First-principles data

A Zn atom (bonded to 4 O; 2.88 Å from the defect) at an O vacancy (charge +2; the missing O was bonded to 2 In and 2 Zn; nearest metals Zn at 1.7 Å, In at 2.2 Å, In at 2.3 Å, Zn at 2.9 Å and Zn at 3.2 Å) in amorphous In-Zn oxide (In:Zn = 1:2) was studied in LAK on r2SCAN geometries (remark: such values missed their lab check; a learned potential made the glass), where its QCC C_Q for Zn-67 equals 25.7 MHz.

A Zn atom (bonded to 3 O and 1 H; to 4 O without the defect; 1.85 Å from the defect) at interstitial H (charge -1; as H on metal; nearest metals Zn at 1.6 Å, Zn at 1.8 Å, Ga at 2.5 Å, Zn at 3.1 Å and In at 3.2 Å) in non-crystalline In–Ga–Zn oxide with [In]:[Ga]:[Zn] = 1:3:6 was studied in LAK on r2SCAN geometries (remark: such values missed their lab check; a learned potential made the glass; usually not the lowest form at this charge), where its QCC C_Q for Zn-67 equals 24.7 MHz.